Compound, Symmetry, Theory, Effective density of states at the valence band edge at 300 K [cm^-3], Energy separation to the next valence band of the same spin [eV], Energy separation between the spin-up and spin-down valence-band maxima [eV]
KNa2TiCl6, P1, r²SCAN+U+rVV10, 4.3e+20, 1.67, 1.75